Simulation summary

Calculations on Nb with r2SCAN meta-GGA yield a DOS within ~0.2 eV of EF of 1.439 states/eV per atom, a Fermi-surface average of vF of 5.866 10⁵ m/s, an elastic stiffness coefficient c11 of 257.8 GPa, an elastic stiffness coefficient c12 of 134.7 GPa, an elastic stiffness coefficient c44 of 14.11 GPa and an unscreened plasma energy averaged over polarisation directions of 9.270 eV. When Nb (Im-3m) is measured, the C11 is 240.2 GPa (single crystal), the C12 is 134 GPa (single crystal, 298 K, adiabatic), the C44 is 28.73 GPa (bcc, single crystal, 300 K) and the plasma energy is 7.91 eV (from infrared Drude fit, optical).
Calculations on NbZrN2 (P-6m2) with DFT (PBE) yield a DOS within ~0.2 eV of EF of 0.391 states/eV per atom.
With r2SCAN meta-GGA, we obtain for CaCu5-type YCu5 (P6/mmm) a DOS within ~0.2 eV of EF of 0.518 states/eV per atom, an unscreened plasma energy averaged over polarisation directions of 6.041 eV, an in-plane Drude plasma frequency of 4.900 eV, a bare c-axis plasma frequency ωp,c of 7.839 eV, a directionally averaged resistivity–mean free path product of 9.673 10⁻¹⁶ Ω m² and a basal-plane resistivity scaling figure of merit (ρ0λ) of 13.49 10⁻¹⁶ Ω m².
Calculations on rock-salt TaC (Fm-3m) with DFT (PBEsol) yield a DOS within ~0.2 eV of EF of 0.312 states/eV per atom, a Fermi-surface average of vF of 9.633 10⁵ m/s, a Hill-averaged shear modulus GH of 229.0 GPa, a Young's modulus (Voigt–Reuss–Hill average) of 562.9 GPa, an elastic stiffness coefficient c11 of 775.3 GPa and an elastic stiffness coefficient c12 of 131.6 GPa. As measured, TaC (Fm-3m) has a shear modulus of 221 GPa, a Young's modulus of 560 GPa, a C11 of 550 GPa (B1, single crystal, neutron data) and a C12 of 150 GPa (B1, single crystal, neutron data).